Simulation summary

ordered In0.4Al0.6P [Cm], neutral missing Al atom (site 1 of 3), 30-atom cell, from the pure elements by r²SCAN -> formation enthalpy 4.41 eV
Y2HfIr3 [P4/mmm], neutral missing Ir atom (12-fold site), 24-atom cell, from the pure elements by OFR2 (remark: doubtful: it includes the strain energy of another functional's geometry) -> formation enthalpy 1.49 eV
Ge2PtS2Te2, neutral Ge-on-Pt antisite in a sheet, 35-atom cell, from the pure elements by MACE-MPA-0 (machine-learned potential) (remark: doubtful: it relaxed to a cell whose proportions differ from the given one's by over 8%) -> formation enthalpy 1.21 eV
VFe14Ir [Cmmm], neutral missing Fe atom (site 3 of 6), 32-atom cell, from the pure elements by vdW-DF2 (remark: doubtful: it includes the strain energy of another functional's geometry) -> formation enthalpy 1.08 eV
Ti2Ga [I4/mmm], neutral Ga antisite on the Ti site, 27-atom cell, Ga-rich by PBEsol -> formation enthalpy -0.68 eV
Co2PtNi [P4/mmm], neutral missing Pt atom, 32-atom cell, from the pure elements by PBEsol -> formation enthalpy 2.56 eV
TiMoN [P4/nmm], neutral N vacancy, 24-atom cell, from the pure elements by LAK (remark: doubtful: it includes the strain energy of another functional's geometry) -> formation enthalpy 2.80 eV
Ta2WMoN4 [P3m1], neutral missing Ta atom (site 2 of 2), 32-atom cell, from the pure elements by r2SCAN+rVV10 (remark: doubtful: it includes the strain energy of another functional's geometry) -> formation enthalpy 0.98 eV
Rb2KCu3As2 [R-3m], neutral Rb self-interstitial, 32-atom cell, from the pure elements by LDA (remark: doubtful: it includes the strain energy of another functional's geometry) -> formation enthalpy 1.31 eV
BaPd3Ga2 [P6/mmm], neutral missing Ga atom, 36-atom cell, from the pure elements by optPBE-vdW (remark: doubtful: it includes the strain energy of another functional's geometry) -> formation enthalpy 1.36 eV
Cd2Zn5S6Te [R3m], neutral missing Cd atom (site 2 of 2), 42-atom cell, from the pure elements by MS-PBEl (remark: doubtful: it includes the strain energy of another functional's geometry) -> formation enthalpy 3.09 eV
Cs3KAu2P2 [Pm], neutral P vacancy (site 1 of 2), 32-atom cell, from the pure elements by SevenNet-l3i5 (machine-learned potential) -> formation enthalpy 1.65 eV